LiGa2SbSe2 [I-4m2, tetragonal] (light: sun, lifetime: 1, gap: HSE06, bands: semilocal, shift: 0.8) was studied in AMSET (on r2SCAN's bands) (remark: with an input set by hand), where its mobility of electrons in the cell equals 690.7 cm²/(V s) and its mobility of holes in the cell equals 138.5 cm²/(V s).